Computed values

lead platinum arsenide (PbPtAs2) (R3m), P = 4 GPa by PBE => density of states within about 0.2 eV of the Fermi level 0.450 states/eV per atom, mean Fermi velocity 6.043 10⁵ m/s
hafnium titanium niobium nitride (HfTiNbN3) (Imm2), +4.5% [010]/[100] shear strain by PBE => density of states within about 0.2 eV of the Fermi level 0.362 states/eV per atom
La2FeNiGa4 (Amm2), +2.4% biaxial strain in the (001) plane by vdW-DF-C09 => density of states within about 0.2 eV of the Fermi level 0.763 states/eV per atom, spin polarisation near the Fermi level -6.04 %, largest spin moment on one atom 2.049 μB
AgCoAl (I4mm), +1.5% biaxial strain in the (001) plane by PBE => density of states within about 0.2 eV of the Fermi level 0.477 states/eV per atom